| Compound | System | Theory | Remark | ⁶⁹Ga isotropic hyperfine coupling constant [MHz] | Smallest-magnitude principal component of the ⁶⁹Ga HFC tensor [MHz] | Intermediate-magnitude principal component of the gallium-69 hyperfine interaction [MHz] | Principal ⁶⁹Ga HFCC (largest in magnitude) [MHz] |
|---|---|---|---|---|---|---|---|
| low-density non-crystalline InGaZnO4 (mass density 4.75 g/cm³) | Ga atom (neighbours O at 1.82, 1.85, 1.89 and 1.90 Å; nearest metal In at 3.02 Å; 4.72 Å from the defect) at an O vacancy (charge +1; the missing O was bonded to 2 In and 1 Zn; nearest metals In at 2.1 Å, Zn at 2.5 Å, In at 2.5 Å, Ga at 3.1 Å and Ga at 3.6 Å) | LAK on r2SCAN geometries | not checked against measurements; a learned potential made the glass; the isotropic part lacks core polarization; this form is never the stable one in HSE06 | 55.3 | 52.8 | 53.4 | 59.6 |